Computed values

| Crystal | Method | Energy from the start [eV] |
|---|---|---|
| Si: silicon with 1 N and 2 Si added, structure 6d626b | PBEsol | 0.43 |